Relaxed structures from a DFT study of Mo at the coincidence interface of Ru(0001) with N-terminated wurtzite AlN(000-1)

They can include metastable forms and reference structures, such as a clean host or a free molecule. Learned potentials proposed many of the starting structures, and made any amorphous part.

A slab (Al36MoN36Ru83, net moment 5.8 μB), relaxed in r2SCAN with the first 30 atoms held:
156
Lattice="8.1129 4.684 0 -8.1129 4.684 0 0 0 36.14" pbc="T T F"
N 0.907 1.561 13.848
N -1.787 3.129 13.848
N 3.621 3.129 13.848
N -4.502 4.696 13.848
N 0.906 4.696 13.848
N 6.315 4.696 13.848
N -1.798 6.245 13.848
N 3.611 6.245 13.848
N 0.917 7.813 13.848
Al -2.706 1.585 14.47
Al 2.703 1.585 14.47
Al -5.38 3.128 14.47
Al 0.029 3.128 14.47
Al -2.706 4.672 14.47
Al 2.702 4.672 14.47
Al -0.001 6.269 14.47
Al -2.675 7.812 14.47
Al -0.002 9.356 14.47
Ru -3.597 3.128 16.94
Ru 1.811 3.128 16.94
Ru -0.893 7.812 16.94
Ru 0.455 0.797 16.967
Ru -0.9 3.12 16.967
Ru 4.509 3.12 16.967
Ru -4.939 5.469 16.967
Ru -2.249 5.481 16.967
Ru 0.47 5.468 16.967
Ru 3.16 5.481 16.967
Ru 5.879 5.468 16.967
Ru 1.804 7.804 16.967
N 0.009 0.006 6.501
N -2.695 4.69 6.502
N 2.713 4.69 6.502
N -2.696 1.567 6.648
N 2.713 1.567 6.648
N -5.4 3.129 6.648
N 0.009 3.128 6.648
N 5.417 3.129 6.648
N 0.009 6.251 6.648
Al 0.874 1.504 6.974
Al -1.831 3.191 6.974
Al 3.578 3.191 6.974
Al -4.426 4.69 6.974
Al 0.983 4.69 6.974
Al 6.391 4.69 6.974
Al -1.83 6.188 6.974
Al 3.578 6.188 6.974
Al 0.874 7.875 6.974
N 0.917 1.579 8.921
N -1.787 3.116 8.922
N 3.622 3.116 8.921
N -4.513 4.69 8.921
N 0.896 4.69 8.922
N 6.304 4.69 8.922
N -1.787 6.263 8.921
N 3.621 6.263 8.921
N 0.918 7.8 8.921
Al 0.009 0.005 9.429
Al -2.696 4.689 9.43
Al 2.713 4.689 9.429
Al -2.696 1.568 9.467
Al 2.713 1.568 9.467
Al -5.399 3.129 9.467
Al 0.009 3.129 9.467
Al 5.418 3.129 9.467
Al 0.008 6.252 9.467
N 0.008 0.004 11.364
N -2.697 1.569 11.384
N 2.712 1.569 11.383
N -5.398 3.129 11.384
N 0.011 3.129 11.384
N 5.419 3.129 11.384
N -2.697 4.688 11.364
N 2.712 4.688 11.364
N 0.008 6.253 11.384
Al 0.907 1.562 11.928
Al -1.792 3.131 11.928
Al 3.616 3.131 11.928
Al -4.498 4.693 11.928
Al 0.911 4.693 11.928
Al 6.319 4.693 11.928
Al -1.797 6.246 11.928
Al 3.612 6.246 11.928
Al 0.912 7.815 11.928
Ru -0.892 1.567 19.049
Ru 1.835 1.572 19.042
Ru -4.957 3.887 19.042
Ru -2.26 3.927 19.043
Ru 0.452 3.887 19.043
Ru 3.149 3.927 19.042
Ru 5.861 3.887 19.043
Ru -3.596 6.251 19.046
Ru -0.87 6.256 19.042
Ru 1.812 6.251 19.047
Ru 4.539 6.256 19.042
Ru 0.444 8.612 19.043
Ru 0.465 0.794 21.165
Ru -3.596 3.128 21.166
Ru -0.902 3.129 21.165
Ru 1.811 3.128 21.166
Ru 4.505 3.128 21.16
Ru -4.945 5.462 21.16
Ru -2.24 5.479 21.16
Ru 0.463 5.463 21.16
Ru 3.168 5.478 21.16
Ru 5.871 5.462 21.165
Ru -0.893 7.813 21.166
Ru 1.802 7.812 21.16
Ru -0.894 1.566 23.323
Ru 1.816 1.57 23.303
Ru -4.952 3.907 23.309
Ru -2.252 3.911 23.303
Ru 0.462 3.908 23.302
Ru 3.162 3.91 23.309
Ru 5.867 3.901 23.302
Ru -3.598 6.25 23.308
Ru 1.81 6.25 23.308
Ru -0.893 6.25 23.309
Ru 4.512 6.254 23.303
Ru 0.456 8.589 23.302
Ru 0.465 0.781 25.442
Ru -3.595 3.127 25.449
Ru -0.892 3.136 25.442
Ru 1.809 3.127 25.449
Ru -4.952 5.471 25.45
Ru -2.245 5.468 25.45
Ru 0.457 5.47 25.45
Ru 3.164 5.468 25.45
Ru 5.86 5.467 25.441
Ru -0.893 7.816 25.449
Ru 1.812 7.813 25.45
Ru 4.517 3.129 25.45
Mo -0.892 1.568 27.62
Ru 1.82 1.575 27.589
Ru -4.946 3.909 27.583
Ru -2.253 3.912 27.589
Ru 0.471 3.912 27.589
Ru 3.164 3.91 27.584
Ru 5.873 3.9 27.589
Ru -3.596 6.252 27.588
Ru -0.891 6.253 27.583
Ru 1.813 6.252 27.588
Ru 4.511 6.259 27.589
Ru 0.458 8.585 27.59
Ru 0.468 0.784 29.646
Ru -3.596 3.13 29.636
Ru -0.891 3.136 29.646
Ru 1.814 3.129 29.635
Ru 4.516 3.123 29.629
Ru -4.94 5.472 29.629
Ru -2.246 5.477 29.629
Ru 0.467 5.477 29.629
Ru 3.159 5.473 29.629
Ru 5.864 5.468 29.646
Ru -0.891 7.813 29.636
Ru 1.816 7.807 29.629

A slab (Al36MoN36Ru83, net moment 1.6 μB), relaxed in r2SCAN with the first 30 atoms held:
156
Lattice="8.1129 4.684 0 -8.1129 4.684 0 0 0 36.14" pbc="T T F"
N 0.907 1.561 13.848
N -1.787 3.129 13.848
N 3.621 3.129 13.848
N -4.502 4.696 13.848
N 0.906 4.696 13.848
N 6.315 4.696 13.848
N -1.798 6.245 13.848
N 3.611 6.245 13.848
N 0.917 7.813 13.848
Al -2.706 1.585 14.47
Al 2.703 1.585 14.47
Al -5.38 3.128 14.47
Al 0.029 3.128 14.47
Al -2.706 4.672 14.47
Al 2.702 4.672 14.47
Al -0.001 6.269 14.47
Al -2.675 7.812 14.47
Al -0.002 9.356 14.47
Ru -3.597 3.128 16.94
Ru 1.811 3.128 16.94
Ru -0.893 7.812 16.94
Ru 0.455 0.797 16.967
Ru -0.9 3.12 16.967
Ru 4.509 3.12 16.967
Ru -4.939 5.469 16.967
Ru -2.249 5.481 16.967
Ru 0.47 5.468 16.967
Ru 3.16 5.481 16.967
Ru 5.879 5.468 16.967
Ru 1.804 7.804 16.967
Mo 1.812 3.129 5.462
N 2.634 1.703 6.304
N 0.165 3.128 6.304
N 2.635 4.554 6.304
N -2.686 1.55 6.545
N -5.42 3.129 6.545
N -2.686 4.707 6.544
N -0.003 6.272 6.53
N -2.671 7.813 6.53
N -0.003 9.353 6.53
Al -1.884 3.129 6.915
Al -4.453 4.613 6.915
Al 6.33 4.67 6.909
Al -1.783 6.271 6.908
Al 3.659 6.328 6.915
Al 0.887 7.813 6.909
Al 0.81 1.395 7.135
Al 3.814 3.128 7.134
Al 0.81 4.862 7.134
N -1.75 3.129 8.863
N -4.521 4.728 8.863
N 6.32 4.688 8.938
N 3.592 6.213 8.863
N -1.793 6.254 8.939
N 0.907 7.813 8.938
N 0.921 1.587 8.957
N 3.592 3.129 8.956
N 0.921 4.671 8.956
Al -2.69 1.559 9.388
Al -5.41 3.129 9.388
Al -2.69 4.699 9.387
Al -0.003 3.129 9.513
Al 2.719 4.7 9.513
Al -5.394 6.241 9.513
Al -0.009 6.282 9.455
Al -2.661 7.813 9.455
Al -0.009 9.344 9.455
N -2.702 1.578 11.348
N -5.388 3.129 11.348
N -2.702 4.68 11.348
N 0.01 0.008 11.384
N 2.713 1.567 11.401
N 0.009 3.129 11.401
N 5.415 3.129 11.385
N 2.713 4.69 11.401
N 0.01 6.249 11.384
Al 0.905 1.558 11.943
Al -1.806 3.129 11.922
Al 3.625 3.129 11.943
Al -4.493 4.68 11.922
Al 0.905 4.699 11.943
Al 6.313 4.7 11.91
Al -1.8 6.241 11.91
Al 3.62 6.261 11.922
Al 0.922 7.813 11.91
Ru -0.892 1.567 19.046
Ru 1.835 1.573 19.038
Ru -4.957 3.887 19.043
Ru -2.26 3.928 19.044
Ru 0.454 3.887 19.039
Ru 3.147 3.927 19.038
Ru 5.861 3.888 19.044
Ru -3.596 6.251 19.046
Ru -0.87 6.255 19.043
Ru 1.812 6.251 19.046
Ru 4.54 6.255 19.043
Ru 0.445 8.611 19.043
Ru 0.467 0.795 21.159
Ru -3.597 3.129 21.159
Ru -0.9 3.129 21.158
Ru 1.812 3.129 21.175
Ru 4.506 3.13 21.159
Ru -4.946 5.463 21.159
Ru -2.24 5.479 21.164
Ru 0.464 5.462 21.159
Ru 3.169 5.477 21.159
Ru 5.873 5.463 21.164
Ru -0.892 7.812 21.159
Ru 1.803 7.812 21.163
Ru -0.892 1.567 23.319
Ru 1.813 1.567 23.305
Ru -4.949 3.906 23.304
Ru -2.249 3.909 23.304
Ru 0.457 3.908 23.305
Ru 3.162 3.91 23.305
Ru 5.869 3.907 23.305
Ru 1.811 6.249 23.32
Ru -3.598 6.251 23.32
Ru -0.892 6.253 23.305
Ru 4.518 6.253 23.305
Ru 0.456 8.593 23.304
Ru 0.47 0.789 25.444
Ru -3.597 3.129 25.437
Ru -0.883 3.136 25.444
Ru 4.508 3.136 25.445
Ru -4.961 5.475 25.443
Ru 0.456 5.46 25.443
Ru 3.166 5.457 25.444
Ru 5.87 5.473 25.45
Ru -0.893 7.813 25.437
Ru 1.812 3.129 25.45
Ru -2.247 5.469 25.45
Ru 1.812 7.811 25.45
Ru -0.875 1.577 27.57
Ru 1.814 1.61 27.588
Ru -4.946 3.9 27.574
Ru -2.252 3.915 27.574
Ru 0.498 3.89 27.587
Ru 3.128 3.889 27.589
Ru 5.882 3.915 27.574
Ru 1.814 6.236 27.569
Ru -3.609 6.261 27.569
Ru -0.898 6.259 27.574
Ru 4.528 6.26 27.574
Ru 0.46 8.584 27.574
Ru 0.461 0.745 29.601
Ru -3.595 3.13 29.612
Ru -0.928 3.15 29.601
Ru 4.555 3.151 29.601
Ru -4.947 5.432 29.601
Ru -2.253 5.478 29.621
Ru 0.427 5.491 29.601
Ru 3.203 5.493 29.601
Ru 5.882 5.479 29.621
Ru -0.89 7.814 29.612
Ru 1.814 7.801 29.621

A slab (Al36MoN36Ru83, net moment 5.8 μB), relaxed in r2SCAN with the first 30 atoms held:
156
Lattice="8.1129 4.684 0 -8.1129 4.684 0 0 0 36.14" pbc="T T F"
N 0.907 1.561 13.848
N -1.787 3.129 13.848
N 3.621 3.129 13.848
N -4.502 4.696 13.848
N 0.906 4.696 13.848
N 6.315 4.696 13.848
N -1.798 6.245 13.848
N 3.611 6.245 13.848
N 0.917 7.813 13.848
Al -2.706 1.585 14.47
Al 2.703 1.585 14.47
Al -5.38 3.128 14.47
Al 0.029 3.128 14.47
Al -2.706 4.672 14.47
Al 2.702 4.672 14.47
Al -0.001 6.269 14.47
Al -2.675 7.812 14.47
Al -0.002 9.356 14.47
Ru -3.597 3.128 16.94
Ru 1.811 3.128 16.94
Ru -0.893 7.812 16.94
Ru 0.455 0.797 16.967
Ru -0.9 3.12 16.967
Ru 4.509 3.12 16.967
Ru -4.939 5.469 16.967
Ru -2.249 5.481 16.967
Ru 0.47 5.468 16.967
Ru 3.16 5.481 16.967
Ru 5.879 5.468 16.967
Ru 1.804 7.804 16.967
N 0.009 0.006 6.501
N -2.695 4.69 6.501
N 2.713 4.69 6.502
N -2.696 1.567 6.646
N 2.713 1.567 6.646
N -5.4 3.128 6.647
N 0.009 3.128 6.647
N 5.418 3.128 6.647
N 0.009 6.251 6.647
Al 0.874 1.504 6.973
Al -1.83 3.191 6.973
Al 3.579 3.191 6.973
Al -4.426 4.69 6.973
Al 0.982 4.69 6.973
Al 6.391 4.69 6.973
Al -1.83 6.189 6.973
Al 3.579 6.189 6.973
Al 0.874 7.875 6.973
N 0.917 1.579 8.92
N -1.787 3.117 8.921
N 3.622 3.117 8.921
N -4.512 4.69 8.921
N 0.896 4.69 8.921
N 6.305 4.69 8.92
N -1.787 6.263 8.921
N 3.621 6.263 8.921
N 0.918 7.801 8.921
Al 0.009 0.005 9.43
Al -2.696 4.689 9.429
Al 2.713 4.689 9.429
Al -2.696 1.568 9.466
Al 2.713 1.568 9.466
Al -5.399 3.129 9.466
Al 0.01 3.129 9.466
Al 5.418 3.129 9.466
Al 0.009 6.252 9.466
N 0.008 0.004 11.364
N -2.697 1.569 11.383
N 2.712 1.569 11.383
N -5.398 3.129 11.383
N 0.011 3.128 11.383
N 5.419 3.129 11.383
N -2.696 4.688 11.364
N 2.712 4.688 11.364
N 0.008 6.253 11.383
Al 0.908 1.562 11.928
Al -1.792 3.131 11.928
Al 3.617 3.131 11.928
Al -4.498 4.693 11.928
Al 0.911 4.693 11.928
Al 6.319 4.693 11.928
Al -1.797 6.246 11.928
Al 3.612 6.246 11.928
Al 0.912 7.815 11.928
Ru -0.893 1.567 19.045
Ru 1.835 1.572 19.043
Ru -4.957 3.888 19.043
Ru -2.259 3.928 19.043
Ru 0.453 3.887 19.044
Ru 3.149 3.927 19.044
Ru 5.86 3.887 19.043
Ru -3.596 6.251 19.045
Ru -0.869 6.255 19.042
Ru 1.812 6.251 19.045
Ru 4.539 6.255 19.042
Ru 0.445 8.612 19.043
Ru 0.464 0.794 21.163
Ru -3.597 3.128 21.163
Ru -0.903 3.128 21.162
Ru 1.812 3.128 21.17
Ru 4.506 3.128 21.163
Ru -4.945 5.462 21.162
Ru -2.239 5.478 21.161
Ru 0.463 5.463 21.162
Ru 3.169 5.479 21.163
Ru 5.871 5.462 21.16
Ru -0.892 7.812 21.163
Ru 1.802 7.813 21.16
Ru -0.894 1.566 23.308
Ru 1.812 1.566 23.309
Ru -4.951 3.907 23.308
Ru -2.247 3.91 23.308
Ru 0.457 3.907 23.308
Ru 3.162 3.91 23.308
Ru 5.867 3.907 23.308
Ru -3.597 6.25 23.308
Ru -0.892 6.252 23.308
Ru 1.811 6.251 23.308
Ru 4.517 6.252 23.308
Ru 0.457 8.594 23.308
Ru 0.454 0.787 25.443
Ru -3.598 3.129 25.447
Ru -0.893 3.123 25.443
Ru 4.517 3.123 25.443
Ru -4.945 5.474 25.443
Ru -2.246 5.469 25.449
Ru 0.463 5.474 25.443
Ru 3.158 5.472 25.443
Ru 5.867 5.471 25.449
Ru -0.893 7.812 25.447
Ru 1.812 7.812 25.449
Ru 1.811 3.128 25.454
Ru -0.889 1.569 27.59
Ru 1.814 1.57 27.593
Ru -4.949 3.909 27.579
Ru -2.243 3.914 27.579
Ru 0.463 3.909 27.593
Ru 3.165 3.91 27.592
Ru 5.872 3.913 27.579
Ru -3.595 6.253 27.59
Ru -0.893 6.251 27.58
Ru 1.814 6.252 27.59
Ru 4.522 6.252 27.579
Ru 0.464 8.593 27.579
Ru 0.447 0.776 29.636
Ru -3.595 3.129 29.634
Ru -0.91 3.123 29.636
Mo 1.814 3.13 29.639
Ru 4.536 3.123 29.636
Ru -4.932 5.459 29.635
Ru -2.24 5.472 29.631
Ru 0.459 5.49 29.635
Ru 3.171 5.492 29.636
Ru 5.87 5.471 29.631
Ru -0.891 7.814 29.635
Ru 1.814 7.815 29.631
